First-principles data

Formula; System; Theory; Remark; Quadrupole coupling C_Q of ¹⁷O [MHz]; Field-gradient asymmetry η
InGaZnO4 in the amorphous phase; O atom (bonded to 4 In at 2.09 to 2.32 Å), defect-free quenched configuration #8; r2SCAN; "such values missed their lab check; a learned potential made the glass"; -2.00; 0.67